Simulation summary

9R-zinc sulfide by DFT-PBEsol -> a 3.786 angstrom, lattice parameter c 27.91 angstrom, ρ 4.204 g cm⁻³, ⟨d_NN⟩ 2.320 angstrom, minimum nearest-neighbour distance 2.319 angstrom; vs measured: a = 3.82, c = 28.08 Å (9R), density 4.13 g/cm³ (matraite (3R), calculated from cell for pure ZnS, X-ray)
Al-Mn-Cu compound Al₂MnCu [P4/mmm, No. 123], (110) face, slab thickness = 8.0 Å by WC -> mean density of states in a window of roughly ±0.2 eV centred on E_F 0.578 states/eV per atom, electron spin polarization in an energy window around E_F -13.67 %, maximum site-projected spin moment 3.071 Bohr magnetons
body-centered cubic tungsten, substitutional Hf dopant (HfW), 1 of 32 replaced by rev-vdW-DF2 (remark: doubtful: it includes the strain energy of another functional's geometry) -> substitution energy E_sub -0.18 eV
ordered WGe₀.₅Si₁.₅ [Amm2, No. 38] by PET-OMAD-S (machine-learned potential) -> Voigt–Reuss–Hill shear modulus 161.5 GPa, polycrystalline Young's modulus (Hill) 384.8 GPa